Simulation summary

Crystal; Case; Method; Remark; Contribution of nickel 4s atomic orbitals to the molecular orbital holding the excess electron in the relaxed anion [%]; Fraction of the excess-electron orbital not spanned by the occupied free-atom shells at the anion equilibrium geometry [%]; Root-mean-square orbital radius r_rms of the excess electron (relaxed anion) [Å]
gaseous NiCp; name: (cyclopentadienyl)nickel; ωB97M-V//ωB97X-D3(BJ); a ground state's spin is unsure; 74; 23; 2.4